DFT results

r2SCAN gives Ag2BaSi2 (I4/mmm) a formation energy of -0.27 eV/atom.
WC gives AgLaScY (P4mm) (remark: doubtful: it includes the strain energy of another functional's geometry) a formation energy of -0.12 eV/atom.
PET-OMat-S (machine-learned potential) gives CCsP (R3m) a formation energy of 0.46 eV/atom.
PBEsol gives BeTe3Zn2 (Imm2) a formation energy of -0.38 eV/atom.
PBEsol gives BeHg4STe4 (Imm2) a formation energy of -0.17 eV/atom.
SCAN+rVV10 predicts that MgTiIrTl (F-43m) has a formation energy of -0.30 eV/atom.
mBEEF gives MgZrPtAg (F-43m) a formation energy of -0.69 eV/atom.
rev-vdW-DF2 gives Ba3CaAg4Sn4 (C2) (remark: doubtful: it includes the strain energy of another functional's geometry) a formation energy of -0.49 eV/atom.
PBEsol gives Sr2RuInO6 (Fm-3m) (remark: not the ground state) a formation energy of -1.97 eV/atom.
PBEsol predicts that AuB4Ba2Ir2Rh (C222) has a formation energy of -0.31 eV/atom.
LDA gives N2Sc2Zr (R-3m) a formation energy of -1.86 eV/atom.
PBEsol+SOC gives Ru2Sc3Tl (P4/mmm) (remark: doubtful: it includes the strain energy of another functional's geometry) a formation energy of -0.52 eV/atom.
HSE06 gives C4NbTi2W (P4mm) a formation energy of -0.67 eV/atom.
r2SCAN gives CdPbSe4Sn2 (C2/m) a formation energy of -0.53 eV/atom.
PBEsol predicts that CuNi5 (P4/mmm) has a formation energy of 0.02 eV/atom.
MACE-MPA-0 (machine-learned potential) gives AuIn2PtTi2 (P-6m2) a formation energy of -0.39 eV/atom.
HSE06 predicts that LaGeAl (P63/mmc) has a formation energy of -0.80 eV/atom.
optB88-vdW gives half-Heusler HfPtGe (F-43m) a formation energy of -1.01 eV/atom.
MACE-MPA-0 (machine-learned potential) predicts that Ba2BiNbO6 (R-3) has a formation energy of -2.59 eV/atom.
PBEsol gives NbSi2TaY2 (P-4m2) a formation energy of -0.67 eV/atom.
PET-OMAD-S (machine-learned potential) predicts that PtTiZr (Imma) has a formation energy of -0.78 eV/atom.
PBEsol gives FH3K4 (I4/mmm) a formation energy of -0.84 eV/atom.
r2SCAN predicts that F5GaRb2 (P4/mmm) has a formation energy of -3.05 eV/atom.
HSE06 gives Al5AsNb3 (C2) a formation energy of -0.40 eV/atom.
r2SCAN gives Ag4Sr (I4/mmm) a formation energy of -0.12 eV/atom.
PBEsol predicts that KO2Cl (C2/c) has a formation energy of -0.76 eV/atom.
SevenNet-0 (machine-learned potential) gives Pt2RhZn (Pmm2) a formation energy of -0.23 eV/atom.
LDA gives F4H2InK (I422) a formation energy of -2.14 eV/atom.
r2SCAN gives Al2B3P5 (Imm2) a formation energy of -0.39 eV/atom.
PBEsol gives Ti6AgSn (P-6m2) a formation energy of -0.15 eV/atom.
r2SCAN+SOC gives AlCNbZr (P63mc) a formation energy of -0.71 eV/atom.
WC predicts that Mo3Ta2W (Cmm2) has a formation energy of -0.05 eV/atom.